Calculated properties

When TlGaCl6(001) [P21212] is calculated with r²SCAN+rVV10, the E_vac − E_VBM (semilocal DFT) is 8.52 eV and the semilocal electron affinity χ = E_vac − EC is 7.20 eV.

When ordered Li3Sb0.5As0.5 [I41/amd] is calculated with r²SCAN, the compression modulus is 36 GPa.

We ran r²SCAN+rVV10 on Na2GeSe3 [P21/c] and found that its magnetization M is 0.0 μB per atom.

When La3AlC(112) [Imma] is calculated with r²SCAN, the E_surf is 0.8 J/m².